Calculated properties

1. NaI3O8 (#81): HSE theoretical direct band gap 4.72 eV, bandgap calculated with spin–orbit coupling (SOC) 4.57 eV, theoretical lowest direct bandgap including spin-orbit interaction 4.62 eV
2. holmium platinum silicide (HoPt2Si2) (#129): r²SCAN mean Bader basin volume V_Bader of Ho 15.5 Å^3, mean Bader basin volume V_Bader of Pt 23.5 Å^3, mean Bader basin volume V_Bader of Si 11.2 Å^3
3. CuNpF6 (I4/m): HSE theoretical direct band gap 3.69 eV
4. intermetallic BaIn6 (#125): r²SCAN shortest In–In bond length 2.85 angstrom, Ba–In nearest-neighbor distance 3.65 angstrom
5. calcium palladium phosphide (Ca3PdP2) (#62): r²SCAN mean Bader basin volume V_Bader of Ca 14.6 Å^3, mean Bader basin volume V_Bader of Pd 23.9 Å^3, mean Bader basin volume V_Bader of P 34.1 Å^3
6. LaNiRhGaSb (#129): r²SCAN La 5d contribution to N(E_F) in states per eV per La atom 0.59, La 4f contribution to N(E_F) in states per eV per La atom 0.081, Ni 3d contribution to N(E_F) in states per eV per Ni atom 0.68, Rh 4d contribution to N(E_F) in states per eV per Rh atom 0.43, Ga 4s contribution to N(E_F) in states per eV per Ga atom 0.036, Ga 4p contribution to N(E_F) in states per eV per Ga atom 0.36
7. Ca2Pt2Sn (C2/c): r²SCAN G-modulus 34.2 GPa, modulus of elasticity 89.8 GPa, Poisson ratio 0.31, density 8.66 g/cm3, bulk modulus 79.3 GPa, universal anisotropy index A^U 0.35
8. ordered Mg0.5Cd0.5Se (#8): r2SCAN+rVV10 formation energy -1.09 eV atom⁻¹
9. titanium copper nitride (Ti4Cu2N) (#227): r²SCAN formation energy -0.72 eV atom⁻¹
10. Ba2FeScAsO3 (#129): r²SCAN G-modulus 48.1 GPa, modulus of elasticity 121 GPa, Poisson ratio 0.26, density 5.71 g/cm3, bulk modulus 82.5 GPa, universal anisotropy index A^U 0.27
11. Ca5CuO6 (C2/m): r2SCAN+U formation energy -2.81 eV atom⁻¹
12. cesium cobalt chromium fluoride (CsCoCrF6) (#12): r2SCAN+U electric field gradient (EFG) V_zz at cesium nuclei -0.56 ×10²¹ V/m², EFG asymmetry parameter η at the Cs site 0.36, Cs quadrupolar coupling magnitude 0.046 MHz, highest-frequency Cs NQR line 0.010 MHz, electric field gradient (EFG) V_zz at cobalt nuclei 8.91 ×10²¹ V/m², EFG asymmetry parameter η at the Co site 0.63
13. C20H28Ag2N4O10S2 (#2): r2SCAN+rVV10 E_hull 299 meV atom⁻¹, cohesive energy E_c 4.51 eV atom⁻¹, density 2.02 g/cm3
14. intermetallic Hf2Pt2InBi (#122): r²SCAN VB1–VB2 splitting 0.00 eV
15. intermetallic Sr2AuZn4Ga3 (#115): r²SCAN formation energy -0.42 eV atom⁻¹
16. CaAl2Si6O16 (#1): r2SCAN shifted to the HSE06 gap 589 nm refractive index along an indicatrix axis inclined at 24° to a 1.50, principal refractive index at 589 nm approximately along b* 1.52, RI at 589 nm (25° from the c axis) 1.52